Simulation summary

Q: What does DFT-r2SCAN give for NbCoRuRh (No. 47)?
A: The nearest neighbours (Co–Ru) is 2.67 Å and the nearest neighbours (Nb–Rh) is 2.67 Å.

Q: What does r²SCAN+rVV10 give for Ge4Se3S (P-1)?
A: The nearest neighbours (Ge–S) is 2.43 Å and the nearest neighbours (Ge–Se) is 2.55 Å.

Q: What does r²SCAN+U+rVV10 give for chromium tetrafluoride (No. 15)?
A: The nearest neighbours (Cr–F) is 1.70 Å.

Q: What does r²SCAN+rVV10 give for TaSb (No. 129)?
A: The nearest neighbours (Ta–Sb) is 2.83 Å.

Q: What does r²SCAN+U give for Sr3Fe3TaSi2O14 (P321)?
A: The nearest neighbours (Si–O) is 1.60 Å, the nearest neighbours (Fe–O) is 1.87 Å, the nearest neighbours (Ta–O) is 1.98 Å and the nearest neighbours (Sr–O) is 2.50 Å.

Task: estimate the r²SCAN+U+rVV10 result for iron(II) perrhenate (No. 12).
Answer: nearest neighbours (Re–O) 1.71 Å and nearest neighbours (Fe–O) 2.05 Å

Q: What does r²SCAN+rVV10 give for ordered Mg0.25Cd0.75Se (No. 215)?
A: The nearest neighbours (Mg–Se) is 2.57 Å and the nearest neighbours (Cd–Se) is 2.64 Å.

Task: estimate the r²SCAN+U result for titanium sesquioxide (No. 2).
Answer: nearest neighbours (Ti–O) 1.95 Å

Task: estimate the r²SCAN+U result for CoRh2O4 (Fd-3m).
Answer: nearest neighbours (Co–O) 1.99 Å and nearest neighbours (Rh–O) 2.05 Å

Task: estimate the r²SCAN+rVV10 result for BaSrZn3 (Cmcm).
Answer: nearest neighbours (Zn–Zn) 2.57 Å, nearest neighbours (Sr–Zn) 3.33 Å and nearest neighbours (Ba–Zn) 3.41 Å

Q: What does DFT-r2SCAN give for UPS (No. 129)?
A: The nearest neighbours (P–P) is 2.69 Å and the nearest neighbours (U–S) is 2.81 Å.

Q: What does r²SCAN+rVV10 give for Pt2TeS6 (No. 162)?
A: The nearest neighbours (Pt–S) is 2.41 Å and the nearest neighbours (Te–S) is 2.63 Å.

Q: What does r²SCAN+rVV10 give for GdHBr2 (No. 194)?
A: The nearest neighbours (Gd–H) is 2.23 Å and the nearest neighbours (Gd–Br) is 2.94 Å.

Q: What does DFT-r2SCAN give for SrRuO4 (No. 88)?
A: The nearest neighbours (Ru–O) is 1.77 Å and the nearest neighbours (Sr–O) is 2.59 Å.

Task: estimate the r²SCAN+rVV10 result for PbHfI6 (C2/m).
Answer: nearest neighbours (Hf–I) 2.82 Å and nearest neighbours (Pb–I) 3.18 Å

Task: estimate the r²SCAN+rVV10 result for MgNi2Bi4 (No. 63).
Answer: nearest neighbours (Ni–Ni) 2.51 Å, nearest neighbours (Mg–Ni) 2.55 Å and nearest neighbours (Ni–Bi) 2.69 Å